Calculated properties

Calculations on SrMgCdAs2O8 (R3) with hybrid DFT (HSE06) (remark: doubtful: it includes the strain energy of another functional's geometry) yield a mixing enthalpy with respect to R-3 SrMg2As2O8 and R-3 SrCd2As2O8 of 21.74 meV per atom.